Computed values

| Compound | System | Functional | Remark | Result |
|---|---|---|---|---|
| hydroxylated (001) surface of monoclinic HfO$_2$ with 7.6 bridging OH groups per nm² | Cl atom (in AlCl2; bonded to Al) of the adsorbed product of the step O-H* + AlCl3 → O-AlCl2* + HCl, coverage 0.95 per nm² | r2SCAN ΔSCF on r2SCAN+rVV10 geometries | not checked against measurements; the product may have lower forms | Cl 2p3/2 binding energy shift relative to Cl bonded to Al in gas-phase AlCl$_3$ -2.90 eV; initial-state term of ΔE$_B$(Cl 2p3/2) relative to Cl attached to Al in AlCl$_3$ gas -1.84 eV; electronic relaxation part of the chlorine 2p3/2 XPS shift, referenced to Cl attached to Al in AlCl$_3$ vapour -1.06 eV |
| (0001) surface of β-Si$_3$N$_4$ with NH$_2$ and NH coverages of 6.0 and 6.0 nm⁻² | Cl atom (in Cl5H5HfN3Si2; bonded to Si; Cl-Si 2.04 Å; one of 4 alike) of the adsorbed product of the step Hf-N-H* + Si2Cl6 → Hf-N-Si(SiCl3)Cl2* + HCl (earlier: HfCl4 binds at N-H and loses Cl as HCl, then NH3 replaces the grafted group's Cl with NH2, releasing HCl (three times); SiCl3 = trichlorosilyl), coverage 0.67 per nm² | r2SCAN ΔSCF on r2SCAN+rVV10 geometries | not checked against measurements; the product may have lower forms | Cl 2p3/2 binding energy shift relative to Cl bonded to Si in gas-phase Si$_2$Cl$_6$ -3.09 eV; initial-state term of ΔE$_B$(Cl 2p3/2) relative to Cl attached to Si in Si$_2$Cl$_6$ gas -2.25 eV; electronic relaxation part of the chlorine 2p3/2 XPS shift, referenced to Cl attached to Si in Si$_2$Cl$_6$ vapour -0.84 eV |
| clean Pt(111) | Cl atom (in Cl3Si; bonded to Si; one of 3 alike) of reacted Si2Cl6 (split into Cl3Si (on Pt), Cl2Si (on Pt) and Cl (on Pt)), coverage 0.94 per nm² | r2SCAN ΔSCF on r2SCAN+rVV10 geometries | not checked against measurements; other products may be lower | ΔBE(Cl 2p3/2) vs. Cl bonded to Si in Si$_2$Cl$_6$(g) (adsorbate-free surface work function Φ added) -1.94 eV; Cl 2p3/2 BE shift, initial-state part (adsorbate-free surface WF added, reference: Cl bonded to Si in gas-phase Si$_2$Cl$_6$) 0.03 eV; electronic relaxation part of the work-function-corrected chlorine 2p3/2 XPS shift vs. Cl attached to Si in Si$_2$Cl$_6$ vapour (Φ of the adsorbate-free surface added) -1.97 eV |
| gaseous tin dichloride (SnCl2) | Cl atom (bonded to Sn; one of 2 alike), isolated molecule | all-electron r2SCAN ΔSCF on r2SCAN+rVV10 geometries | - | Cl 2p3/2 binding energy shift relative to Cl bonded to H in gas-phase HCl -2.19 eV |
| clean Ta(110) | Cl atom (bonded to Mo, and to 3 Ta of the surface; one of 4 alike) of intact adsorbed MoCl5, coverage 0.81 per nm² | PBEsol ΔSCF on r2SCAN+rVV10 geometries | not checked against measurements; at best metastable, as a reacted form is lower | ΔBE(Cl 2p3/2) vs. Cl bonded to H in HCl(g) (adsorbate-free surface work function Φ added) -2.48 eV |
| pristine anatase TiO$_2$(101) | Cl atom (bonded to Si, and to Ti of the surface; one of 2 alike) of intact adsorbed SiH2Cl2, coverage 0.86 per nm² | PBEsol ΔSCF on r2SCAN+rVV10 geometries | not checked against measurements; at best metastable, as a reacted form is lower | Cl 2p3/2 binding energy shift relative to Cl bonded to Si in gas-phase SiH$_2$Cl$_2$ -0.52 eV |
| clean GaN(10$\bar{1}$0) | Cl atom (bonded to Ti, and to Ga of the surface; one of 4 alike) of intact adsorbed TiCl4, coverage 1.01 per nm² | HSE06 ΔSCF on r2SCAN+rVV10 geometries | not checked against measurements; partly dissociated, with a bond stretched by over 18% | Cl 2p3/2 binding energy shift relative to Cl bonded to Ti in gas-phase TiCl$_4$ -2.22 eV |
| Si(100)-p(2×2) (clean, buckled dimers) | Cl atom (bonded to Si of the surface; one of 2 alike) of reacted MoCl5 (split into Cl3Mo (on Si) and 2 × Cl (on Si)), coverage 0.85 per nm² | r2SCAN ΔSCF on r2SCAN+rVV10 geometries | not checked against measurements; other products may be lower | Cl 2p3/2 binding energy shift relative to Cl bonded to H in gas-phase HCl -3.35 eV; initial-state term of ΔE$_B$(Cl 2p3/2) relative to Cl attached to H in HCl gas -0.13 eV; electronic relaxation part of the chlorine 2p3/2 XPS shift, referenced to Cl attached to H in HCl vapour -3.22 eV |
| bare Pd(111) | Cl atom (in Cl3Si; bonded to Si; one of 2 alike) of reacted SiHCl3 (split into Cl3Si (on Pd) and H (on Pd)), coverage 0.95 per nm² | PBEsol ΔSCF on r2SCAN+rVV10 geometries | not checked against measurements; other products may be lower | ΔBE(Cl 2p3/2) vs. Cl bonded to Si in SiHCl$_3$(g) (adsorbate-free surface work function Φ added) -2.94 eV |
| AlN(0001) with 0.75 ML OH and 0.25 ML H$_2$O together capping every top Al atom | Cl atom (bonded to Si; accepting an H bond from O; one of 2 alike) of intact adsorbed SiCl4, coverage 1.00 per nm² | HSE06 ΔSCF on r2SCAN+rVV10 geometries | not checked against measurements; the slab has an unscreened polarization field; the surface is metastable, as it has a lower form; partly dissociated, with a bond stretched by over 18%; a bond of the surface opens | Cl 2p3/2 binding energy shift relative to Cl bonded to Si in gas-phase SiCl$_4$ -2.53 eV |
| ZrO$_2$(001) (monoclinic, clean surface) | Cl atom (bonded to 2 Zr of the surface) of reacted SiMe3Cl (split into C3H9Si (on O) and Cl (on Zr)), coverage 0.93 per nm² | PBEsol ΔSCF on r2SCAN+rVV10 geometries | not checked against measurements; the surface is metastable, as it has a lower form; other products may be lower | Cl 2p3/2 binding energy minus that of Cl bonded to Si in gaseous SiMe3Cl -1.18 eV |
| bare Si0.5Ge0.5(100), with buckled dimers (p(2×2)) | Cl atom (bonded to Si of the surface) of reacted SiCl4 (split into Cl3Si (on Ge) and Cl (on Si)), coverage 0.82 per nm² | r2SCAN ΔSCF on r2SCAN+rVV10 geometries | not checked against measurements; one random arrangement of the alloy; other products may be lower | Cl 2p3/2 binding energy shift relative to Cl bonded to Si in gas-phase SiCl$_4$ -2.83 eV; initial-state term of ΔE$_B$(Cl 2p3/2) relative to Cl attached to Si in SiCl$_4$ gas -0.63 eV; electronic relaxation part of the chlorine 2p3/2 XPS shift, referenced to Cl attached to Si in SiCl$_4$ vapour -2.20 eV |
| uncovered, distorted (100) face of TaN in its cubic phase | Cl atom (bonded to Ta of the surface) of reacted InCl3 (split into Cl2In (on Ta) and Cl (on Ta)), coverage 0.65 per nm² | r2SCAN ΔSCF on r2SCAN+rVV10 geometries | not checked against measurements; the thin slab distorts; the surface is metastable, as it has a lower form; the slab is probably too thin, so it may be 0.4 eV off; other products may be lower | ΔBE(Cl 2p3/2) vs. Cl bonded to In in InCl$_3$(g) (adsorbate-free surface work function Φ added) -4.25 eV; Cl 2p3/2 BE shift, initial-state part (adsorbate-free surface WF added, reference: Cl bonded to In in gas-phase InCl$_3$) -1.97 eV; electronic relaxation part of the work-function-corrected chlorine 2p3/2 XPS shift vs. Cl attached to In in InCl$_3$ vapour (Φ of the adsorbate-free surface added) -2.28 eV |
| clean Mo(110) | Cl atom (bonded to W, and to 3 Mo of the surface; one of 2 alike) of intact adsorbed WCl5, coverage 0.89 per nm² | PBEsol ΔSCF on r2SCAN+rVV10 geometries | not checked against measurements; at best metastable, as a reacted form is lower | ΔBE(Cl 2p3/2) vs. Cl bonded to H in HCl(g) (adsorbate-free surface work function Φ added) -3.07 eV |
| unpassivated diamond (100) 2×1 with symmetric dimers | Cl atom (bonded to Hf; Cl-Hf 2.35 Å) of intact adsorbed HfCl4, coverage 0.99 per nm² | r2SCAN ΔSCF on r2SCAN+rVV10 geometries | not checked against measurements; a lower magnetic state wasn't used | Cl 2p3/2 binding energy shift relative to Cl bonded to Hf in gas-phase HfCl$_4$ -1.95 eV; initial-state term of ΔE$_B$(Cl 2p3/2) relative to Cl attached to Hf in HfCl$_4$ gas -0.69 eV; electronic relaxation part of the chlorine 2p3/2 XPS shift, referenced to Cl attached to Hf in HfCl$_4$ vapour -1.26 eV |
| gaseous aluminium trichloride dimer (Al2Cl6) | Cl atom (bonded to Al; one of 4 alike), isolated molecule | all-electron r2SCAN ΔSCF on r2SCAN+rVV10 geometries | its lab check passed, but lacked some of these elements | Cl 2p3/2 binding energy shift relative to Cl bonded to H in gas-phase HCl -1.20 eV |